Simulation summary

We ran TASK on Ca2AgCu3P4 [#115] (remark: doubtful) and found that its optical extinction coefficient at a wavelength of 589 nm is 1.240.
We ran r²SCAN50 on CdHgZn3Se5 [Cm] (remark: doubtful) and found that its optical extinction coefficient at a wavelength of 589 nm is 0.000.
We ran r2SCAN meta-GGA on MnP-type vanadium(II) sulfide (remark: doubtful: two programs disagree under PBEsol) and found that its optical extinction coefficient at a wavelength of 589 nm is 3.047.
When Os2SiGe [#4] is calculated with GGA-PBEsol (remark: doubtful: two programs disagree under PBEsol), the optical extinction coefficient at a wavelength of 589 nm is 2.034.
We ran r2SCAN meta-GGA on V4GaPb [P4/mmm] (remark: doubtful: two programs disagree under PBEsol) and found that its optical extinction coefficient at a wavelength of 589 nm is 2.786.
We ran HSE06+D3 on Bi2Sb2SeTe5 [#10] (remark: doubtful) and found that its optical extinction coefficient at a wavelength of 589 nm is 3.216.
We ran GGA-PBEsol on Sc2In3AlN6 [#157] (remark: doubtful) and found that its optical extinction coefficient at a wavelength of 589 nm is 0.217.
When Y2Cu8Al3Ga [#115] is calculated with GGA-PBEsol (remark: doubtful), the optical extinction coefficient at a wavelength of 589 nm is 3.021.
When RbCsAu4AsP [F222] is calculated with HSE06 hybrid DFT (remark: doubtful), the optical extinction coefficient at a wavelength of 589 nm is 1.304.
When InAl3GaSb5 [#8] is calculated with evGW0@r²SCAN (remark: doubtful), the optical extinction coefficient at a wavelength of 589 nm is 0.205.
We ran r2SCAN meta-GGA on Fe2Ge8As3P5 [#1] (remark: doubtful) and found that its optical extinction coefficient at a wavelength of 589 nm is 1.062.
When TaTiNb4Ge4 [#83] is calculated with GGA-PBEsol (remark: doubtful: two programs disagree under PBEsol), the optical extinction coefficient at a wavelength of 589 nm is 3.032.
We ran MS-B86bl on HfScAs [#25] (remark: doubtful) and found that its optical extinction coefficient at a wavelength of 589 nm is 2.571.
When ZrSe [#109] is calculated with HSE03 (remark: doubtful), the optical extinction coefficient at a wavelength of 589 nm is 2.597.
When Cu5Sn [#155] is calculated with GGA-PBEsol (remark: doubtful: two programs disagree under PBEsol), the optical extinction coefficient at a wavelength of 589 nm is 3.504 and the optical constant n at 193 nm is 1.230.
When Zr2TiO4 [#69] is calculated with r2SCAN meta-GGA (remark: doubtful), the optical extinction coefficient at a wavelength of 589 nm is 3.648.